Simulation summary

In2Ga2SiTe4 in #5 was studied in r²SCAN+rVV10, where its calculated band gap equals 1.38 eV. Within phonons alone in PBEsol, with the spins held in order, at 300 K, Fe4Ni3 in #2 is found to have a phonon-limited electron mean free path at room temperature of 35.4 nm and a phonon-limited electrical resistivity at room temperature of 4.62 μΩ·cm. Within r2SCAN meta-GGA, Ba2Y2O5 in #12 is found to have a r2SCAN high-frequency relative permittivity of 3.91. Within Boltzmann equation in the hybrid HSE06, beryllium telluride in #216 (temperature: 300) is found to have an average lattice thermal conductivity at room temperature from the Boltzmann transport equation (HSE06) of 87.16 W/m-K, a lattice contribution to the thermal conductivity at room temperature, minimized over direction (Boltzmann equation, HSE06 hybrid functional) of 87.16 W/m-K, a κ_L anisotropy (max/min) at room temperature from the HSE06 phonon BTE of 1.00, a mean relative phonon linewidth at room temperature (BTE, HSE06) of 0.18 % and a wave-like tunneling fraction of κ_L at room temperature from the Boltzmann transport equation with HSE06 of 0.24 %. Within r²SCAN+rVV10, a (011)-oriented P4O6Se surface in #14 is found to have a surface energy of 0.14 J/m2. BaLa4Si3O13 in P-6 was studied in r2SCAN meta-GGA, where its net magnetization equals 0.00 μB per atom. spinel magnesium indium oxide in #227 (temperature: 300) was studied in r2SCAN meta-GGA, where its max. principal κ_L (300 K, BTE, r2SCAN) equals 24.69 W/m-K, its average LTC at room temperature excluding isotope scattering, from r2SCAN Boltzmann transport calculations equals 24.79 W/m-K, its Γ_4ph/Γ_total of heat-carrying phonons at room temperature (r2SCAN, BTE) equals 4.6 %, its Λ_50 at room temperature (phonon BTE, r2SCAN) equals 249.2 nm, its lattice thermal conductivity κ_a at room temperature from r2SCAN BTE calculations equals 24.69 W/m-K and its κ_L along b at room temperature (r2SCAN, phonon BTE) equals 24.69 W/m-K. (NH4)4NbW3O12 in #119 was studied in r2SCAN meta-GGA, where its atomic volume equals 7.0 Å³ per atom. Within DFT (PBEsol), a (112)-oriented PaSn4 surface in #87 is found to have a work function Φ of 4.18 eV. ordered Ga0.2Al0.8 in #139 was studied in r2SCAN meta-GGA, where its modulus of rigidity equals 28 GPa and its Young's modulus equals 76 GPa. Cu2BeSnTe4 in #82 was studied in r²SCAN+rVV10, where its lattice thermal conductivity κ_a at room temperature from r2SCAN BTE calculations equals 9.79 W/m-K, its κ_L along b at room temperature (r2SCAN, phonon BTE) equals 9.79 W/m-K, its lattice thermal conductivity along [001] at room temperature obtained by solving the BTE with r2SCAN force constants equals 8.34 W/m-K, its Λ_50 at room temperature (phonon BTE, r2SCAN) equals 130.7 nm, its average LTC at room temperature excluding isotope scattering, from r2SCAN Boltzmann transport calculations equals 9.56 W/m-K and its Γ_4ph/Γ_total of heat-carrying phonons at room temperature (r2SCAN, BTE) equals 14.0 %. YZr2N3 in #129 was studied in r2SCAN meta-GGA, where its atomic volume equals 12.8 Å³ per atom.